DFT results

r2SCAN run on CsCl-type FeV finished: scattering efficiency of the strongest Raman line = 0 ×10⁻⁹ per cm per sr, spectrally integrated Raman efficiency (all bands) = 0 ×10⁻⁹ per cm per sr
r2SCAN run on antiperovskite InDy3N finished: scattering efficiency of the strongest Raman line = 0 ×10⁻⁹ per cm per sr, spectrally integrated Raman efficiency (all bands) = 0 ×10⁻⁹ per cm per sr
r2SCAN run on L11 CuPt finished: scattering efficiency of the strongest Raman line = 0 ×10⁻⁹ per cm per sr, spectrally integrated Raman efficiency (all bands) = 0 ×10⁻⁹ per cm per sr
r2SCAN run on L12 Pd3Y (Pm-3m, No. 221) finished: scattering efficiency of the strongest Raman line = 0 ×10⁻⁹ per cm per sr, spectrally integrated Raman efficiency (all bands) = 0 ×10⁻⁹ per cm per sr
r2SCAN run on Ti3MgN (Pm-3m, No. 221) finished: scattering efficiency of the strongest Raman line = 0 ×10⁻⁹ per cm per sr, spectrally integrated Raman efficiency (all bands) = 0 ×10⁻⁹ per cm per sr
r2SCAN run on L10 PdFe (P4/mmm, No. 123) finished: scattering efficiency of the strongest Raman line = 0 ×10⁻⁹ per cm per sr, spectrally integrated Raman efficiency (all bands) = 0 ×10⁻⁹ per cm per sr
r2SCAN+rVV10 run on rock-salt CdTe (Fm-3m, No. 225) finished: scattering efficiency of the strongest Raman line = 0 ×10⁻⁹ per cm per sr, spectrally integrated Raman efficiency (all bands) = 0 ×10⁻⁹ per cm per sr
r2SCAN run on Cu7Ge (Fm-3m, No. 225) finished: scattering efficiency of the strongest Raman line = 0 ×10⁻⁹ per cm per sr, spectrally integrated Raman efficiency (all bands) = 0 ×10⁻⁹ per cm per sr
r2SCAN run on Ir3Cr (Pm-3m, No. 221) finished: scattering efficiency of the strongest Raman line = 0 ×10⁻⁹ per cm per sr, spectrally integrated Raman efficiency (all bands) = 0 ×10⁻⁹ per cm per sr
r2SCAN run on Rh3ScC (Pm-3m, No. 221) finished: scattering efficiency of the strongest Raman line = 0 ×10⁻⁹ per cm per sr, spectrally integrated Raman efficiency (all bands) = 0 ×10⁻⁹ per cm per sr
r2SCAN run on L12 AgPt3 (Pm-3m, No. 221) finished: scattering efficiency of the strongest Raman line = 0 ×10⁻⁹ per cm per sr, spectrally integrated Raman efficiency (all bands) = 0 ×10⁻⁹ per cm per sr